{"compound": "solid LaF3", "space_group": "P-3c1", "system": "etch reaction LaF3(s) + 2 NH3(g) → LaF3(NH3)2(g)", "method": "r2SCAN+rVV10", "net reaction energy per atom removed [eV]": 2.80}
{"compound": "the gas-phase reaction Si(CH3)3(NHSi(CH3)3) + SiH(NH2)3 → SiH(CH3)3 + Si(CH3)3(NHSi(NH2)3)", "system": "second reactant: a molecular model of a hydride on nitride; surface modeled: silicon nitride", "method": "PBE0-D3(BJ)//ωB97X-D3(BJ)", "remark": "not checked against measurements", "ΔrH(298 K) [kJ/mol]": -15.9}
{"compound": "clean Rh(111) surface", "system": "N atom (in C8H24N4Ta; bonded to 2 C and Ta; N-C 1.44 to 1.46 Å, N-Ta 2.04 Å) of reacted Ta(NMe2)5 (split into C8H24N4Ta (on Rh) and C2H6N (on Rh)), coverage 1.01 per nm²", "method": "RPBE ΔSCF on r2SCAN+rVV10 geometries", "remark": "its lab check passed, but had no case like this; other products may be lower", "N 1s core-level binding energy relative to EF (calibrated against one experimental peak) [eV]": 397.93}
{"compound": "a-InGaZnO (In:Ga:Zn = 2:1:2)", "system": "Zn atom (neighbours O at 1.93, 2.01 and 2.03 Å; H at 1.67 Å; nearest metal Zn at 2.74 Å; 1.67 Å from the defect) at an O vacancy holding one H (charge +1; as H on metal; the missing O was bonded to 1 In, 1 Ga and 2 Zn; nearest metals Zn at 2.0 Å, Zn at 2.0 Å, Ga at 2.2 Å, In at 2.9 Å and Zn at 3.1 Å)", "method": "LAK ΔSCF on r2SCAN geometries", "remark": "not checked against measurements; a learned potential made the glass; includes a lasting rearrangement of the glass; without the cell's charged background, about 0.2 eV higher per unit of positive charge", "ΔBE(Zn 2p) relative to the Zn mean in the defect-free film [eV]": 0.67}
{"compound": "amorphous SiO2 with 4.1 OH per nm²", "system": "reaction O-H* + MoF6 → O-MoF5* + HF at a full inhibitor layer of butylphosphonic acid (bound by BuPO3H2 + OH* → PC4H10O3* + H2O; 3.4 per nm²), 1.45 nm² cell", "method": "rev-vdW-DF2//r2SCAN+rVV10", "remark": "not checked against measurements; one patch of a glass that a learned potential made; the slab has a lower form", "ETS − E(separated reactants) [eV]": 2.11, "activation barrier from the adsorbed state [eV]": 2.62, "ΔE, separated reactants → adsorbed products [eV]": 1.60, "ΔE, separated reactants → separated products [eV]": 1.51}
{"compound": "O(2×2)/Ru(0001) surface with hcp-site O at 1/4 ML coverage", "system": "N atom (bonded to 2 H, and to 2 Ru of the surface) of intact adsorbed NH2, coverage 0.99 per nm²", "method": "PBEsol ΔSCF on r2SCAN+rVV10 geometries", "N 1s core-level binding energy relative to EF (calibrated against one experimental peak) [eV]": 398.08}
{"compound": "gaseous BaH2", "system": "name: barium dihydride", "method": "ωB97X-D3(BJ)", "stockholder (Hirshfeld) charge on Ba [e]": 0.75, "net charge on each H atom from Hirshfeld population analysis [e]": -0.38}
{"compound": "baddeleyite-type HfO2", "system": "substitutional Te impurity at the O site (Te(O)), on the O site with 3 Hf neighbours at a mean 2.08 Å, net spin 0 μB at charge +2 and 1 μB at charge +1", "method": "DD-r2SCAN", "remark": "it has rearranged away from the named sites; a lower electronic state was found; one charge is never the lowest (negative U); such values missed their lab check", "vertical emission energy for radiative capture of an electron by the defect in charge state +2 [eV]": 1.27, "Franck-Condon photoionization energy for electron release from charge +1 [eV]": 4.84}
{"compound": "gas-phase dissociative ionization e⁻ + AlMe2(NEtMe) → AlMe(NEtMe)⁺ + CH3 + 2 e⁻", "method": "r2SCAN-D4//ωB97X-D3(BJ)", "remark": "not checked against measurements", "thermodynamic threshold energy at 0 K [eV]": 9.24}
{"compound": "the first intermediate in the aqueous cleavage of the Si-O bond of Si(OH)2-O in the ring Si(OH)2O(SiH2O) (a cluster model of strained SiO2) by water", "system": "3 further explicit waters, in pure water, associative path; at this point: adduct", "method": "B3LYP-D4/C-PCM", "d(Si–O) for the bond to the leaving group [Å]": 1.725}
{"compound": "saddle point for the gas-phase RhF6 + HI → RhF5I + HF protonolysis reaction", "system": "quartet path, step 2 of 2", "method": "ωB97X-D3(BJ)", "distance between the H and F atoms that become bonded in the reaction [Å]": 0.95, "bond order (Mayer) of the H–F bond formed on going from reactants to products": 0.89}
{"compound": "an adlayer of atomic H on Al-terminated θ-CuAl2(001)", "system": "1.46 nm² cell", "method": "optB88-vdW//rev-vdW-DF2", "remark": "not checked against measurements", "mean reaction energy per adsorbate for forming the adlayer from H2(g), at 0.7 nm⁻² [eV]": -0.14, "mean reaction energy per adsorbate for forming the adlayer from H2(g), at 2.7 nm⁻² [eV]": -0.14, "mean reaction energy per adsorbate for forming the adlayer from H2(g), at 5.5 nm⁻² [eV]": -0.13, "mean reaction energy per adsorbate for forming the adlayer from H2(g), at 8.2 nm⁻² [eV]": -0.13, "mean reaction energy per adsorbate for forming the adlayer from H2(g), at 10.9 nm⁻² [eV]": -0.14, "mean reaction energy per adsorbate for forming the adlayer from H2(g), at 19.2 nm⁻² [eV]": -0.10}
{"compound": "pyridine adsorbed on hydroxylated anatase TiO2(001), with 4.7 terminal OH per nm²", "system": "coverage 0.78 per nm², intact", "method": "RPA+rSE@PBEsol//r2SCAN+rVV10", "remark": "not checked against measurements; the real surface's reconstruction is left out", "E_ads (negative for stable adsorption) [eV]": -1.10}
{"compound": "HCO neutral loss (CF3CHO⁻ → CF3⁻, gas phase)", "system": "parent molecule: trifluoroacetaldehyde", "method": "ωB97M-V//ωB97X-D3(BJ)", "remark": "not checked against measurements", "0 K dissociation energy [eV]": 2.21}
{"compound": "parallel bilayer of H-MoTe2 midway between AbA BcB and AbA CaC stacking", "system": "under a vertical pressure of 2 GPa, sites lettered from the bottom, anions in capitals", "method": "optB86b-vdW", "remark": "not checked against measurements; sensitive to the choice of valence shells", "GSFE (enthalpy) w.r.t. AbA BcB stacking [meV per unit cell]": 41.43, "vdW gap d_vdW (atomic plane to atomic plane) [Å]": 3.338}
{"compound": "reaction Al(N(CH3)2)2(EtCp)* → Al(N(CH3)2)(EtCp)* + N(CH3)2* on Al/Ir-terminated IrAl(110)", "method": "optB88-vdW//rev-vdW-DF2", "remark": "this method puts whole depositions too far uphill", "reaction energy at infinite separation of the adsorbed species [eV]": 0.04}
{"compound": "a-CaMgSi2O6", "system": "reaction Ca-O + H2O → Ca-OH + H-O of one molecule with one Ca-O bond, lowest found in a search over such bonds", "method": "rev-vdW-DF2 on r2SCAN+rVV10 geometries", "remark": "barely checked against measurements; a learned potential made the glass; probably about 0.2 eV too low, to judge by coupled cluster on molecules; the search is unsure in glasses with a metal; the molecule may have easier ways to react", "energy of the transition state with respect to the separated reactants (free molecule and glass) [eV]": -0.25}
{"compound": "OH/H-terminated Ge(100)-(2×1) (one of each per dimer, all OH on the same side of the dimer row)", "system": "band of the Ge-O stretch of O bonded to Ge and Hf (mixed with the Hf-O stretch of O bonded to Ge and Hf; the higher in wavenumber of 2 such; one mode per cell) at the reacting site after the step O-H* + Hf(NMe2)4 → O-Hf(NMe2)3* + HNMe2, 1.3 nm² cell", "method": "r2SCAN+rVV10", "remark": "the product may have lower forms", "average bond length for the stretching mode [Å]": 1.773, "interatomic force constant along the bond axis, from the Cartesian Hessian [eV/Å²]": 19.3, "share of the assigned vibration in the band [%]": 45}
{"compound": "the gas-phase dissociative ionization e⁻ + CdF2 → CdF⁺ + F + 2 e⁻", "method": "PBE0-D3(BJ)//ωB97X-D3(BJ)", "remark": "not checked against measurements", "thermodynamic threshold energy at 0 K [eV]": 13.35}
{"compound": "the reaction Al(C2H5)3Cl* → Al(C2H5)3* + Cl* on Al/Sc-terminated Al3Sc(111)", "method": "optB88-vdW//rev-vdW-DF2", "remark": "the same calculation in rev-vdW-DF2 missed its lab check; the barrier may be too low, as DFT didn't follow the whole path", "barrier height from the adsorbed reactant to the transition state [eV]": 0.17}
{"compound": "Pca2_1 ZrO2 (011) slab in vacuum (8 cation layers)", "system": "polar axis c, at -1.5% biaxial strain, with 1 × (OH⁻ added on the positive face and H⁺ added on the negative face) per 37 Å² cell", "method": "PBEsol on r2SCAN+rVV10 geometries", "remark": "not checked against measurements", "surface energy (mean of both faces, relative to the equally strained crystal and free H2O at 0 K) [J/m^2]": 1.03, "energy relative to the bulk monoclinic (P21/c) phase without strain and free H2O at 0 K [meV per cation]": 357.6, "relative energy of the identically strained bulk counterpart (unstrained monoclinic P21/c bulk taken as zero) [meV per cation]": 63.0}
{"compound": "gas-phase reaction TaF3Cl2 → TaF3Cl + Cl", "method": "a collision-limit estimate on CCSD(T)//PBE0-D3(BJ)", "remark": "not checked against measurements", "log₁₀ of the upper-bound high-pressure-limit rate coefficient in s⁻¹ at 200 °C": -26.7, "log₁₀ of the upper-bound high-pressure-limit rate coefficient in s⁻¹ at 300 °C": -19.0, "log₁₀ of the upper-bound high-pressure-limit rate coefficient in s⁻¹ at 400 °C": -13.6}
{"compound": "orthorhombic YNiAl3", "space_group": "Pnma, #62", "system": "r2SCAN structure, axes b < a < c", "method": "r2SCAN with spin–orbit coupling + Boltzmann transport with a constant mean free path", "remark": "the same calculation in r2SCAN missed its lab check; a component's sign depends on the scattering that is assumed; so anisotropic that a polycrystal's value can lie far from the mean", "low-field ordinary Hall constant at 295 K for a field applied along the a direction (positive if hole-like) [×10⁻¹⁰ m³/C]": 2.63, "normal Hall coefficient at 295 K (low field along b, negative for n-type conduction) [×10⁻¹⁰ m³/C]": 6.49, "ordinary part of the weak-field Hall coefficient at 295 K for H//c (RH < 0 if electron-like) [×10⁻¹⁰ m³/C]": -0.483, "directionally averaged low-field Hall coefficient R0 at T = 295 K [×10⁻¹⁰ m³/C]": 2.88}
{"compound": "a-ZrSiO4", "system": "reaction Si-O + H2O → Si-OH + H-O of one molecule with one Si-O bond, at one 1.67 Å bond picked as typical, with the attacked Si bonded to 4 O, and the leaving O to 1 Si and 2 Zr at angles of 126° and 129° to the bond", "method": "r2SCAN+rVV10", "remark": "this method missed its lab check on reaction energies; a learned potential made the glass; other bonds change too; the search is unsure in glasses with a metal; the attacked bond doesn't fully break", "ΔEr with respect to the isolated gas molecule and the empty glass host (exothermic if < 0) [eV]": 0.03}